DFT results

A neutral Al-on-Ga antisite (4-fold site) in Ba2AuGa3Al4 [P-4m2] (30-atom cell) was studied in r2SCAN meta-GGA, where its mean density of states in a window of roughly ±0.4 eV centred on EF equals 0.335 states/eV per atom.
Within r2SCAN meta-GGA, a neutral Ge vacancy (5-fold site) in Sr2MgRh4Ge3 [P-4m2] (supercell of 30 atoms) is found to have a mean density of states in a window of roughly ±0.4 eV centred on EF of 0.397 states/eV per atom.